DFT results

Formula & System & Method & Remark & Reaction energy E_rxn, non-interacting separate adsorbates [eV] \\
\hline
elementary step *RuO → *Ru + *O on Ru(0001) & - & optB88-vdW//rev-vdW-DF2 & this method puts whole depositions too far uphill & -0.51 \\
AlH–acac bond cleavage in AlH(acac)*, leaving AlH* and acac*, on Mo(110) & acac: acetylacetonate & optB88-vdW//rev-vdW-DF2 & this method puts whole depositions too far uphill & 0.26 \\